Computed values

1. ZnC2S2O6F6 (R-3): r2SCAN+rVV10 ρ 2.88 g/cm3, energy above the lowest-energy combination of other phases 127 meV/atom, cohesive energy 4.29 eV/atom
2. Zr$_2$SnN (No. 194): r²SCAN ρ 7.56 g/cm3, energy above the lowest-energy combination of other phases 53 meV/atom, cohesive energy 6.06 eV/atom, DOS at the Fermi level 0.42 per eV per atom
3. Ba$_8$Sr$_7$Bi$_8$In$_8$TiO$_{48}$ (No. 1): B3LYP ρ 6.92 g/cm3, energy above the lowest-energy combination of other phases 58 meV/atom
4. C15 ZrFe2 (Fd-3m): r²SCAN ρ 7.53 g/cm3, energy above the lowest-energy combination of other phases -80 meV/atom, cohesive energy 5.21 eV/atom, DOS at the Fermi level 0.60 per eV per atom; vs measured: density = 7.69 g/cm³
5. Ta$_2$Te$_3$ (No. 194), spin-unpolarized: r2SCAN+rVV10 ρ 9.93 g/cm3, cohesive energy 5.14 eV/atom, DOS at the Fermi level 0.385 per eV per atom
6. FeSiB (No. 58): r²SCAN ρ 4.83 g/cm3, energy above the lowest-energy combination of other phases 276 meV/atom, cohesive energy 5.13 eV/atom, DOS at the Fermi level 0.08 per eV per atom
7. YSbS$_3$ (No. 14): r2SCAN+rVV10 ρ 4.10 g/cm3, energy above the lowest-energy combination of other phases 79 meV/atom, cohesive energy 4.57 eV/atom
8. TiMoN$_2$ (No. 59): HSE06 ρ 7.54 g/cm3, energy above the lowest-energy combination of other phases 26 meV/atom
9. FeIr (No. 187): r²SCAN ρ 15.56 g/cm3, energy above the lowest-energy combination of other phases 108 meV/atom, cohesive energy 5.99 eV/atom, DOS at the Fermi level 0.68 per eV per atom
10. TaTeS (P2/m): r²SCAN ρ 7.69 g/cm3, energy above the lowest-energy combination of other phases 56 meV/atom, cohesive energy 5.14 eV/atom, DOS at the Fermi level 0.43 per eV per atom
11. ScNi$_4$P$_3$ (No. 123): r²SCAN ρ 6.21 g/cm3, energy above the lowest-energy combination of other phases 22 meV/atom, cohesive energy 4.93 eV/atom, DOS at the Fermi level 0.55 per eV per atom
12. Y$_2$Pt$_3$Cu (No. 194): r²SCAN ρ 12.66 g/cm3, energy above the lowest-energy combination of other phases 24 meV/atom, cohesive energy 5.90 eV/atom, DOS at the Fermi level 0.39 per eV per atom
13. Hf$_8$Si(CN$_2$)$_3$N$_{10}$ (No. 12), spin-unpolarized: r2SCANh ρ 8.11 g/cm3
14. NbRu$_2$Be (No. 225): r²SCAN ρ 9.34 g/cm3, energy above the lowest-energy combination of other phases 69 meV/atom, cohesive energy 6.05 eV/atom, DOS at the Fermi level 0.69 per eV per atom
15. In$_2$BiTe (No. 141): r2SCAN+rVV10 ρ 7.90 g/cm3, energy above the lowest-energy combination of other phases 28 meV/atom, cohesive energy 2.80 eV/atom, DOS at the Fermi level 0.29 per eV per atom
16. Sc$_2$TiN$_3$ (No. 164): r²SCAN ρ 4.68 g/cm3, energy above the lowest-energy combination of other phases 1 meV/atom, cohesive energy 6.62 eV/atom, DOS at the Fermi level 0.22 per eV per atom
17. Ba24ZnV7O40 (I-4m2): r2SCAN+U ρ 5.75 g/cm3, energy above the lowest-energy combination of other phases 10 meV/atom
18. Mg3Pt5 (Cmmm): r2SCAN+rVV10 ρ 14.34 g/cm3, energy above the lowest-energy combination of other phases 3 meV/atom, cohesive energy 5.25 eV/atom, DOS at the Fermi level 0.48 per eV per atom
19. Rh$_7$Sn$_3$ (No. 12): r²SCAN ρ 11.55 g/cm3, energy above the lowest-energy combination of other phases 29 meV/atom, cohesive energy 5.06 eV/atom, DOS at the Fermi level 0.57 per eV per atom
20. Be35ReO36 (P3m1): r²SCAN ρ 3.50 g/cm3, cohesive energy 6.18 eV/atom
21. CuGa$_2$AsS$_2$ (No. 119): r²SCAN ρ 4.74 g/cm3, energy above the lowest-energy combination of other phases 39 meV/atom, cohesive energy 3.63 eV/atom
22. YZn$_3$Ga (No. 107): r2SCAN+rVV10 ρ 6.71 g/cm3, energy above the lowest-energy combination of other phases 10 meV/atom, cohesive energy 2.95 eV/atom, DOS at the Fermi level 0.33 per eV per atom
23. TiV$_3$N$_4$ (No. 221): r²SCAN ρ 5.84 g/cm3, energy above the lowest-energy combination of other phases 70 meV/atom, cohesive energy 6.16 eV/atom, DOS at the Fermi level 0.49 per eV per atom
24. RbGa$_3$ (No. 119): r2SCAN+rVV10 ρ 5.05 g/cm3, energy above the lowest-energy combination of other phases -52 meV/atom, cohesive energy 2.71 eV/atom
25. W$_2$GaC (No. 194): r²SCAN ρ 14.09 g/cm3, energy above the lowest-energy combination of other phases 225 meV/atom, cohesive energy 6.49 eV/atom, DOS at the Fermi level 0.49 per eV per atom
26. CuTa2S4 (P3m1): r²SCAN ρ 7.27 g/cm3, energy above the lowest-energy combination of other phases 32 meV/atom, cohesive energy 5.57 eV/atom, DOS at the Fermi level 0.31 per eV per atom
27. KCuPtSe5 (P21/m): r2SCAN+rVV10 ρ 5.96 g/cm3, energy above the lowest-energy combination of other phases 48 meV/atom, cohesive energy 3.56 eV/atom
28. Sr$_2$Sc$_2$O$_5$ (No. 12): r2SCAN+rVV10 ρ 4.40 g/cm3, energy above the lowest-energy combination of other phases 104 meV/atom, cohesive energy 6.40 eV/atom
29. ZrTaCN (No. 123): r²SCAN ρ 10.68 g/cm3, energy above the lowest-energy combination of other phases 88 meV/atom, cohesive energy 7.72 eV/atom, DOS at the Fermi level 0.32 per eV per atom
30. Cu$_2$Zn (No. 164): rev-vdW-DF2 ρ 8.54 g/cm3, energy above the lowest-energy combination of other phases 46 meV/atom, DOS at the Fermi level 0.27 per eV per atom
31. TlNiS (No. 14): r²SCAN ρ 7.61 g/cm3, energy above the lowest-energy combination of other phases 38 meV/atom, cohesive energy 3.57 eV/atom, DOS at the Fermi level 0.02 per eV per atom
32. La$_3$Ni$_3$Sb$_4$ (No. 220): r²SCAN ρ 7.69 g/cm3, energy above the lowest-energy combination of other phases 77 meV/atom, cohesive energy 4.50 eV/atom, DOS at the Fermi level 0.95 per eV per atom